First-principles data

We ran DFT-r2SCAN on Hf_Nb in fergusonite YNbO₄ (C2/c) (1 out of 4) and found that its lattice constant a is 7.106 Å, its lattice constant b is 10.95 Å, its lattice constant c is 5.121 Å, its mean distance from the doped site to its 4 nearest neighbours is 2.004 Å and its change in volume per atom is 0.551 %. When the (101̄0) facet of Ca₄RhAu₃ (R3̄m) (7.2 Å thin film) is calculated with DFT-r2SCAN, the work function is 2.84 eV.